Computed values

L12 ScIn3, biaxially strained by -2% in the (001) plane by DFT-PBEsol => calculated band gap 0.00 eV
Mn3FeCo12 (#123) by MEAM (force field) => bulk elastic modulus 195 GPa
B2NSb (#38) by PBE+D3(BJ) => density 4.810 g cm⁻³, mean NN distance 1.628 Å, unit-cell parameter a 2.953 Å, b-axis lattice constant 6.502 Å, cell parameter along the c axis 5.659 Å, mean bond length between the Sb site and its 3 nearest neighbours 2.110 Å
InGa2NAs2 (#156) by DFT-r2SCAN => average volume per atom 20.6 Å^3/atom
Li2PdAg (#225) by DFT-PBE => lowest zone-centre optic mode frequency (negative when imaginary) 104.7 cm⁻¹
TiMoN2 (#164), at 15 GPa by MACE-MPA-0 (machine-learned potential) => lowest zone-centre optic mode frequency (negative when imaginary) 190.1 cm⁻¹
germanium(IV) selenide (#137) by PBE+D3(BJ) (remark: doubtful: the gap is so narrow that the bands may be crossed or inverted) => calculated band gap 0.05 eV; vs experiment: GeSe2 (amorphous, glass): optical gap = 2.24 eV (approximate)
GeSb2Se4, sheet, +0.75% biaxial strain in its plane by rev-vdW-DF2 => E_strain 0.753 meV atom⁻¹, avg. in-plane σ_2D (tension > 0) 0.761 N/m
ordered BeSn0.5Si0.5N2 (#39) by DFT (LDA) => calculated band gap 2.66 eV
defect chalcopyrite cadmium selenogallate (#82), biaxially strained by +0.75% in the (110) plane by HSE06@PBE => calculated band gap 2.20 eV; vs experiment: unstrained CdGa2Se4 (I-4): band gap = 2.43 eV (single crystal, photoelectric measurements)
WSe3 (C2/m) by DFT-PBE => heat of formation -0.04 eV atom⁻¹
tetragonal barium titanium oxide, +2% equibiaxial strain in (001), other strain components zero by GW (G₀W₀@PBE) => calculated lowest direct band-gap energy E_dir 3.608 eV; vs experiment: unstrained BaTiO3 (tetragonal, P4mm): smallest direct gap = 3.13 eV (single crystal, 298 K, from k^2 extrapolation, optical absorption edge)